First-principles data

| crystal | symmetry | method | shear modulus [GPa] | Young's modulus [GPa] |
|---|---|---|---|---|
| RaFe2As2 | I4/mmm | DFT (r2SCAN) | 36 | 91 |
| NiSi3P4 | Pmn21, No. 31 | DFT (r2SCAN) | 71 | 177 |
| Zn2GaAl | R3m, No. 160 | r²SCAN+rVV10 | 16.7 | 47.1 |
| ScHf3C4 | R-3m, No. 166 | DFT (r2SCAN) | 156 | 378 |
| AlHf3S6 | I41/amd, No. 141 | r²SCAN+rVV10 | 33 | 88 |
| MgGaSiN3 | Cc | DFT (r2SCAN) | 112 | 281 |
| Cu4GeO4 | P42/nmc | r²SCAN+U | 17 | 45 |
| Rb4CaO3 | Cc, No. 9 | DFT (r2SCAN) | 15 | 39 |
| Nd2BiO2 | P-3m1, No. 164 | r²SCAN+rVV10 | 19 | 54 |
| V2CH2 | P-3m1 | DFT-PBEsol | 137 | 343 |
| WAs2Te2 | R3m | r²SCAN+rVV10 | 21 | 52 |
| CoBe7 | Fm-3m, No. 225 | DFT (r2SCAN) | 91 | 225 |